formula  system  functional  remark  per-cell infrared absorption intensity for light polarized normal to the surface [km/mol]
α-cristobalite SiO2(101) with 4.9 single silanols per nm²  band of the O-H stretch of weakly hydrogen-bonded OH bonded to Si (the higher in wavenumber of 2 such; 2 modes per cell) at the reacting site before the step O-H* + Ir(EtCp)(cod) → O-Ir(cod)* + EtCpH (cod = 1,5-cyclooctadiene), 1.6 nm² cell  DFT (PBEsol)  not checked against measurements  3.4